| crystal | symmetry | system | theory | remark | result |
|---|---|---|---|---|---|
| TiAl | P4/mmm, no. 123 | L1_0 structure, uniaxial compression along [001], other stresses relaxed | RPBE | - | true stress in compression at 0.8% strain 0.91 GPa; true stress in compression at 2% strain 2.20 GPa; true stress in compression at 4% strain 3.91 GPa; true stress in compression at 6% strain 5.42 GPa; true stress in compression at 8% strain 6.89 GPa; true stress in compression at 10% strain 8.29 GPa |
| ZrN | Fm-3m, no. 225 | compressed along the [110] axis, cell otherwise free to relax | DFT-r2SCAN | - | true stress in compression at 12% strain 57.4 GPa; true stress in compression at 14% strain 69.6 GPa; true stress in compression at 16% strain 81.8 GPa; true stress in compression at 18% strain 92.1 GPa; true stress in compression at 20% strain 104.6 GPa |
| RuSi | Pm-3m, no. 221 | compressed along the [110] axis, cell otherwise free to relax | DFT-r2SCAN | run without spin, though a magnetic state lies lower at the highest stress | true stress in compression at 0.8% strain 1.98 GPa; true stress in compression at 2% strain 5.57 GPa; true stress in compression at 4% strain 12.9 GPa; true stress in compression at 6% strain 21.0 GPa; true stress in compression at 8% strain 29.9 GPa |
| WC | P-6m2, no. 187 | WC-type, uniaxial compression along [10-10], other stress components relaxed | DFT-r2SCAN | past the first instability in r2SCAN | true stress in compression at 16% strain 109.5 GPa; true stress in compression at 17% strain 108.3 GPa; true stress in compression at 18% strain 99.5 GPa |
| Al3Sc | Pm-3m, no. 221 | L1₂ structure, uniaxial-stress compression along [110] | DFT-r2SCAN | past the first instability in r2SCAN | true stress in compression at 30% strain 211.4 GPa |
| PtAl2 | Fm-3m | fluorite-type structure, in compression along [111], other stresses relaxed | DFT-r2SCAN | past the first instability in r2SCAN | true stress in compression at 20% strain 30.2 GPa; true stress in compression at 22% strain 32.8 GPa; true stress in compression at 24% strain 31.9 GPa |